In2O3 with an amorphous structure, reaction In-O + H2O → In-OH + H-O of one molecule with one In-O bond, initial state with the molecule next to one 2.02 Å bond chosen for a low-lying saddle point, target In bound to 6 O, departing O bound to 3 In at 98° and 138° from the bond | r2SCAN+rVV10 (remark: a learned potential made the glass; other bonds change too) | Bader charge of the attacked In 1.92 e | Bader charge of the leaving O -1.27 e | Bader charge of the molecule's O -1.32 e | Bader charge of the transferred H 0.63 e